With PBEsol, we obtain for Si: the Si(001) surface with 1 Al, 2 O and 1 H added, structure cbda5e an E_rel (start = 0) of 1.02 eV.